First-principles data

* MnIrCoAl (F-43m): DFT (r2SCAN) elastic Debye temperature θ_D 452.9 K
* TiSi (C2/c): DFT (PBEsol) elastic Debye temperature θ_D 645.0 K